DFT results

| formula | space group | functional | vacuum work function [eV] |
|---|---|---|---|
| Zr2Ru3In2(001) | #139 | DFT (r2SCAN) | 3.5 |